DFT results

r2SCAN gives CsCl-type caesium fluoride a magnetization M of 0.00 Bohr magnetons per atom. r2SCAN gives Na2SiN2 in Ibam a magnetization M of 0.00 Bohr magnetons per atom. r2SCAN predicts that Cu2YbLiP2 in P-3m1 has a magnetization M of 0.00 Bohr magnetons per atom. r2SCAN predicts that Tl2PdLi3 in P4/mmm has a magnetization M of 0.00 Bohr magnetons per atom. r2SCAN gives AuLi4K5 in P-3m1 a magnetization M of 0.00 Bohr magnetons per atom. r2SCAN predicts that Tl2PdNa in Fm-3m has a magnetization M of 0.00 Bohr magnetons per atom. r2SCAN+rVV10 predicts that CaBeC in P42/mmc has a magnetization M of 0.00 Bohr magnetons per atom. r2SCAN+rVV10 predicts that CsPCl6 in C2/c has a magnetization M of 0.00 Bohr magnetons per atom.